Computed values

Ta3MoWC5 in Imm2
functional: PBEsol
remark: doubtful: the cell and its end members may not have kept one structure
mixing energy relative to Ta3Mo2C5 and Ta3W2C5 in the Immm structure: -1.094 meV/atom